[PBEsol] hexagonal B4CrFe [#187], Mn-for-Fe substitution, on 1 of 4 sublattice sites: cell parameter a = 2.770 Å, c-axis length = 6.955 Å, average nearest-neighbor distance at the 8-coordinate dopant site = 2.083 Å, ΔV/V (per-atom volumes) = 0.211 %
[r2SCAN] orthorhombic K2MnS2 [#72], As-for-S substitution, 25% As substitution (remark: not the ground state): cell parameter a = 6.973 Å, b = 12.82 Å, c-axis length = 6.322 Å, average nearest-neighbor distance at the 2-coordinate dopant site = 2.484 Å, ΔV/V (per-atom volumes) = 3.399 %
[r2SCAN] orthorhombic HfNZr [#65], O-for-N substitution (next to 4 Hf and 2 Zr), on 1 of 8 sublattice sites: cell parameter a = 7.522 Å, b = 7.673 Å, c-axis length = 3.275 Å, average nearest-neighbor distance at the 6-coordinate dopant site = 2.274 Å, ΔV/V (per-atom volumes) = -0.032 %
[r2SCAN] Ag [Fm-3m], Au substituting for Ag, 1 in 27: cell parameter a = 4.108 Å, average nearest-neighbor distance at the 12-coordinate dopant site = 2.909 Å, ΔV/V (per-atom volumes) = 0.095 %